{"compound": "As substituting for Si at the coincidence interface of tetragonal WSi2(110) with Si-terminated 3C-SiC(111)", "system": "one solute atom per 0.71 nm², matched at 4:9 surface cells, rotated by 0.2°, SiC strained by -1.7% and -2.5%", "method": "DFT (r2SCAN)", "remark": "not checked against measurements; an idealized interface, with no sites tried inside the SiC", "free-surface segregation energy from a substitutional site in bulk WSi2 (negative if bound) (solute on the WSi2 fracture surface) [eV]": -1.31}